## silanol-terminated SiO₂(101) in the α-cristobalite structure, αOH = 4.9 OH/nm² (single silanols only), reaction O-WCl4* + AlEt3 → O-WEtCl3* + AlEt2Cl (ligand swap with a co-reactant; following O-H* + WCl5 → O-WCl4* + HCl; the grafted W is bonded to one O and one OH of the surface), 1.63 nm² cell
rev-vdW-DF2//r2SCAN+rVV10 results
remark: not checked against measurements
adsorption energy of the reactant before it reacts (negative values mean binding): -1.14 eV
reaction energy from separated reactants to separated products: -0.75 eV
reaction energy ΔE, separated reactants → separated products, at the most favorable site found: -0.82 eV
E(adsorbed products) − E(separated reactants), before desorption: -1.79 eV
desorption energy of the gaseous product: 1.04 eV